Calculated properties

Compound; System; Method; Remark; Result
Si(110) surface with each topmost Si atom capped by one hydrogen atom; reaction AsH3 → AsH2* + H* (opening one of the surface's Si-Si bonds), surface cell area 1.25 nm²; HSE06-D3(BJ)//r²SCAN+rVV10; r2SCAN+rVV10 missed its lab check on barriers; "activation barrier relative to the adsorbed state 2.03 eV; ETS − E(separated reactants) 1.80 eV"
noncrystalline SiO2 surface with 4.1 OH per 100 Å²; etch step (*O)3SiF + PF3(g) → (*O)2SiF2 + *OPF2 (PF3 breaking the Si-O back bond), Si site with initial bond lengths Si-F 1.58 Å and Si-O 1.60, 1.61, 1.63 Å, breaking the 1.63 Å bond, 1.45 nm² cell; HSE06-D3(BJ)//r²SCAN+rVV10 with a ωB97M-V cluster correction; "r2SCAN+rVV10 missed its lab check on barriers; one patch of a glass that a learned potential made; one site of one small amorphous model; the reference surface relaxed to a lower form; the surface is metastable, as it has a lower form"; "Ea (from the adsorbed state) 2.11 eV; relative TS energy (separated reactants = 0) 1.67 eV; ΔE‡_rev 2.93 eV; effective activation energy Ea,eff (greatest rise from any state to any later state) 2.11 eV"